formula & symmetry & theory & theoretical direct gap E$_{g}$,dir [eV] \\
\hline
HfZr3S8 & P-4m2 & vdW-DF-cx & 0.780 \\